compound  space group  system  theory  remark  result  measured
added In atom in a-Zr2Al2O7  -  net charge +1, Fermi energy at midgap, cell average over ground-state sites  DD-PBE0 on r2SCAN geometries  not checked against measurements; a learned potential made the glass  insertion energy relative to an isolated In atom -0.95 eV  -
Ni  Fm-3m  (221) surface, unreconstructed, vicinal to (111)  RPBE on rescaled PBEsol geometries  not checked against measurements  WF 4.5 eV  Ni (Fm-3m): work function = 5.22 eV
diamond cubic silicon  -  Ga_Si-Sn_Si associate, lowest-energy structure taken separately for each charge  DD-r2SCAN  -  lowest eigenvalue of the elastic dipole tensor in charge state 0 (positive for lattice expansion) 3.7 eV; intermediate eigenvalue of the elastic dipole tensor in charge state 0 (positive for lattice expansion) 11.5 eV; P_1 in the 0 charge state (elastic dipole principal values ordered P_1 ≥ P_2 ≥ P_3, positive for dilatation of the crystal) 11.5 eV  -
α-cristobalite SiO2(101) with a single-silanol density of 4.9 nm⁻²  -  reaction O-Zr(C5H5)(NMe2)2* + H2 → O-ZrH(C5H5)(NMe2)* + HNMe2 (co-reactant's ligand exchange; following O-H* + ZrCp(NMe2)3 → O-Zr(C5H5)(NMe2)2* + HNMe2; the grafted Zr is bonded to one O of the surface), A_cell = 1.63 nm²  r2SCAN+rVV10  -  zero-point correction to the barrier height measured from the adsorbed reactants 0.06 eV; ZPE contribution to the barrier height measured from the separated reactants 0.11 eV; vibrational zero-point contribution to the adsorption energy ΔE_ads in the pre-reaction complex 0.05 eV  -
magnesium fluoride  P4_2/mnm  rutile-type, [001] uniaxial tension, all other stress components relaxed  r²SCAN  not checked against measurements; in r2SCAN an instability sets in before the peak  engineering strain corresponding to the ideal tensile strength 32.5 %  -
2H-tungsten disulfide  P6_3/mmc  N_S-V_W associate, 2H polytype, at the measured lattice, charge 0, Cs symmetry, local vibrational mode: the 2nd highest of 2  r²SCAN  -  harmonic wavenumber shift Δν for ¹⁵N-for-¹⁴N substitution at the defect's nitrogen atom -14.3 1/cm  -
β-silicon nitride  -  Mg_Si-Ti_Si associate, spin magnetic moments of 0 and 1 μB in charge states -2 and -3, respectively  r²SCAN  the pair isn't bound at some charges; such values missed their lab check  ΔE_rel at q = -2, initial geometry q = -3 0.76 eV; Huang–Rhys factor on the q = -2 potential energy surface, starting from the q = -3 structure 12; accepting-mode phonon energy ħΩ for charge state -2, along the -2/-3 configuration coordinate 54 meV; ΔE_rel at q = -3, initial geometry q = -2 0.69 eV; Huang–Rhys factor on the q = -3 potential energy surface, starting from the q = -2 structure 11; accepting-mode phonon energy ħΩ for charge state -3, along the -2/-3 configuration coordinate 51 meV  -
single-layer NbOI2 with the NbOI2 structure  -  -2% uniaxial strain, halogen-bridged axis, chain axis fixed, relaxed from polar start  GGA-PBEsol  not checked against measurements  valence band maximum with respect to the top-surface vacuum level -5.264 eV; conduction band edge with respect to the vacuum level above the slab -4.532 eV  -